formula, symmetry, system, method, average nearest-neighbour interatomic distance [Å], ⟨d⟩ from the Zr site to its 6 NNs [Å]
zirconium carbide, Fm-3m, on the lattice of TiC, PBE, 2.166, 2.166